Computed values

K2RbCsS2 (P4mm) by PBEsol -> average volume per atom 33.6 Å³/atom
CuIrHf (Cmcm), -1.5% equibiaxial strain in (010) by SCAN+rVV10 -> electronic density of states near the Fermi level (within about 0.2 eV) 0.522 states/eV per atom
CuCoRhTa (F-43m) by WC -> formation energy per atom -0.25 eV per atom
ordered Sn0.25Si0.75 (P-6m2), uniaxial strain ε = -0.5% along [0001] by PET-OMat-S (machine-learned potential) -> strain energy 0.267 meV atom⁻¹, uniaxial stress (tension positive) -0.690 GPa
Mg2Hg2S2SeTe (Cm) by PBEsol -> formation energy per atom -0.66 eV per atom
Pt2Co3Al (P2/m), same cell size and shape as FeCo3Pt2 by AM05 -> electronic density of states near the Fermi level (within about 0.2 eV) 1.283 states/eV per atom, spin polarization around the Fermi energy -48.60 %, largest on-site spin moment 1.240 μB
SnFeF6 (R-3) by PBEsol -> lowest zone-center optical phonon frequency (negative if imaginary) 89.57 1/cm
MgCd2ZnTe4 (Pmm2) by r²SCAN -> average volume per atom 33.1 Å³/atom
ZnCd2Mg2Se5 (I-4m2) by LDA -> formation energy per atom -0.82 eV per atom
rhombohedral tricalcium silicate (R3m) by DD-RSH-CAM -> calculated direct band gap 6.731 eV
CsKSe (P42/mmc) by SG4 -> formation energy per atom -0.99 eV per atom
Sr6GeO8 (Fm-3m) by DD-r2SCANH -> calculated band gap Eg 4.44 eV
B4P3N (Imm2) by HSE06 -> directionally averaged hole effective mass (harmonic mean) 0.339 m₀
Cu4AgLi5 (Cmmm), uniaxial strain ε = -1.5% along [100] by PBEsol -> lowest zone-center optical phonon frequency (negative if imaginary) 58.06 1/cm
VAu3Te4 (P-43m), same cell size and shape as Ag3VTe4 by r²SCAN -> mean nearest-neighbour (NN) spacing 2.666 Å, mean distance between the gold site and the 4 closest atoms 2.729 Å
NiMo (Pmma) by HSEsol -> calculated band gap Eg 0.00 eV